First-principles data

compound	space group	case	theory	remark	κL at 200 K [W/(m K)]	κL at 400 K [W/(m K)]	κL at 600 K [W/(m K)]
zinc-blende BP	F-43m	Sb on B's site, charge +1, 1 unpaired electron, no free-carrier scattering, 1e20 defects/cm³	PBEsol (partly with r2SCAN force constants) + T-matrix and Boltzmann transport	the same calculation in r2SCAN missed its lab check on dopants that give free carriers; leaves out scattering by the defect's spin or reorientation; from a small supercell, whose images affect the defect strongly	183	110	84.5
β-Ga2O3	C2/m	vacancy on O's site, threefold (two octahedral Ga neighbors) O site, neutral, 1e20 defects/cm³, averaged over directions	PBEsol (partly with r2SCAN force constants) + T-matrix and Boltzmann transport	the same calculation in r2SCAN missed its lab check; a lower structure may have been missed; this charge state may not be the stable one	20.3	10.2	6.93
α-Ge	-	substitutional S (SGe), neutral, 1e20 defects/cm³	r2SCAN + T-matrix and Boltzmann transport	this method missed its lab check; rough, as its electronic state depends on the k-points; sensitive to a small gap between the defect's levels	43.5	26.2	18.9
zinc-blende GaSb	F-43m, #216	substitutional Mg on the Ga site (MgGa), charge -1, no free-carrier scattering, 1e20 defects/cm³	r2SCAN + T-matrix and Boltzmann transport	this method missed its lab check on dopants that give free carriers; the defect's scattering is probably a little low	31.4	17.6	11.9